DFT results

When the gas-phase dissociative ionization e⁻ + Sb(OEt) → Sb + OEt⁺ (rearranged) + 2 e⁻ is calculated with B2GP-PLYP-D3(BJ)//ωB97X-D3(BJ) (remark: not checked against measurements), the thermochemical reaction threshold ΔE(0 K) is 8.80 eV. When the etch step (*O)3SiF + HCl(g) → (*O)2SiClF + *OH (HCl breaking the Si-O back bond) on amorphous SiO₂ surface with an OH density of 4.1 nm⁻² (at a site where one Si atom starts bonded to F at 1.58, O at 1.60, O at 1.61, O at 1.63 Å, 1.45 nm² cell) is calculated with transition-state theory on rev-vdW-DF2//r2SCAN+rVV10 (remark: r2SCAN+rVV10 missed its lab check on barriers; one patch of a glass that a learned potential made; one site of one small amorphous model; the reference surface relaxed to a lower form; the surface is metastable, as it has a lower form), the lg(r/s⁻¹) per free surface site at 25 °C, starting from the gas at a pressure of 1 Torr is -15.3, the lg(r/s⁻¹) per free surface site at 250 °C, starting from the gas at a pressure of 1 Torr is -7.8, the lg(r/s⁻¹) per free surface site at 600 °C, starting from the gas at a pressure of 1 Torr is -3.7, the log10 of the rate constant (s⁻¹) from the adsorbed state at 25 °C is -9.6, the log10 of the rate constant (s⁻¹) from the adsorbed state at 250 °C is -0.3 and the log10 of the rate constant (s⁻¹) from the adsorbed state at 600 °C is 4.6.